Computed values

Within DFT-HSE06, orthorhombic Sr5Bi2O2 (Ima2, orthorhombic) is found to have a net magnetic moment μ of 0.0 μB per atom.
inverse spinel zinc orthostannate (Imma, orthorhombic) was studied in DFT-r2SCAN, where its net magnetic moment μ equals 0.0 μB per atom.
rhombohedral ScGa2Te4 (R-3m, rhombohedral) was studied in r2SCAN+rVV10, where its net magnetic moment μ equals 0.0 μB per atom.
Within DFT-r2SCAN, tetragonal CaSmAlO4 (I4mm, tetragonal) (remark: 4f moments left out) is found to have a net magnetic moment μ of 0.0 μB per atom.
Within DFT (LDA), ScGe2 (Cmcm) is found to have a net magnetic moment μ of 0.0 μB per atom.
HgWO4 (P2/c) was studied in DFT-r2SCAN, where its net magnetic moment μ equals 0.0 μB per atom.
triclinic NiNb2O4(SO3)2 (P-1, triclinic) was studied in r2SCAN+U, where its net magnetic moment μ equals 0.0 μB per atom.
tetragonal Y2Sc2O (P4/mmm, tetragonal) was studied in DFT-r2SCAN, where its net magnetic moment μ equals 0.0 μB per atom.
Within DFT-r2SCAN, NaBiO2 (C2/c) is found to have a net magnetic moment μ of 0.0 μB per atom.
Within DFT-r2SCAN, cubic Ta2WRe (Fm-3m, cubic) is found to have a net magnetic moment μ of 0.0 μB per atom.
triclinic MgV8O20 (P-1, triclinic) was studied in r2SCAN+rVV10, where its net magnetic moment μ equals 0.0 μB per atom.
Within DFT-HSE06, Cu2ZnIn2Se5 (Cm) is found to have a net magnetic moment μ of 0.0 μB per atom.
Within DFT-r2SCAN, tetragonal Th2Tl (I4/mcm, tetragonal) is found to have a net magnetic moment μ of 0.0 μB per atom.
Within r2SCAN+rVV10, rhombohedral Sr3ErRhO6 (R-3c, rhombohedral) (remark: 4f moments left out) is found to have a net magnetic moment μ of 0.0 μB per atom.
orthorhombic Ba2ZnSb2 (Ibam, orthorhombic) was studied in DFT-HSE06, where its net magnetic moment μ equals 0.0 μB per atom.
monoclinic V2O3(OH)2 (C2/m, monoclinic) was studied in r2SCAN+rVV10, where its net magnetic moment μ equals 0.2 μB per atom.
tetragonal Sc2Mg3 (I4/mmm, tetragonal) was studied in r2SCAN+rVV10, where its net magnetic moment μ equals 0.0 μB per atom.
tetragonal Pd5SnAs (P4/mmm, tetragonal) was studied in DFT-r2SCAN, where its net magnetic moment μ equals 0.0 μB per atom.
Within r2SCANh, hexagonal BaSn3O4 (P-62c, hexagonal) is found to have a net magnetic moment μ of 0.0 μB per atom.
monoclinic Tl2CeCu2S4 (C2/m, monoclinic) was studied in DFT-HSE06, where its net magnetic moment μ equals 0.0 μB per atom.
Within DFT-r2SCAN, monoclinic Bi2O2(SO3) (Pc, monoclinic) is found to have a net magnetic moment μ of 0.0 μB per atom.
Within DFT-HSE06, orthorhombic terbium(III) telluride (Tb2Te3) (Fddd, orthorhombic) (remark: 4f moments left out) is found to have a net magnetic moment μ of 0.0 μB per atom.
Within DFT-r2SCAN, Ni7ZnAs2 (I4/mmm) is found to have a net magnetic moment μ of 0.0 μB per atom.
orthorhombic indium diiodide (InI2) (Pnna, orthorhombic) was studied in HSEsol, where its net magnetic moment μ equals 0.0 μB per atom.
Within HSE06+D3, monoclinic B2S2O9 (C2, monoclinic) is found to have a net magnetic moment μ of 0.0 μB per atom.
Within DFT-r2SCAN, cubic erbium stannate (Er2Sn2O7) (Fd-3m, cubic) (remark: 4f moments left out) is found to have a net magnetic moment μ of 0.0 μB per atom.
monoclinic lithium monophosphide (LiP) (P2_1/c, monoclinic) was studied in DFT-r2SCAN, where its net magnetic moment μ equals 0.0 μB per atom.
Within DFT-r2SCAN, FeCo4Al3 (Im-3m) is found to have a net magnetic moment μ of 0.6 μB per atom.
Within DFT-r2SCAN, monoclinic Mg7In5 (C2/m, monoclinic) is found to have a net magnetic moment μ of 0.0 μB per atom.
Within DFT-r2SCAN, cubic magnesium silicide is found to have a net magnetic moment μ of 0.0 μB per atom.
triclinic potassium tetrasilicate (K2Si4O9) (P-1, triclinic) was studied in DFT-r2SCAN, where its net magnetic moment μ equals 0.0 μB per atom.
Within r2SCAN0, hexagonal yttrium oxysulfide is found to have a net magnetic moment μ of 0.0 μB per atom.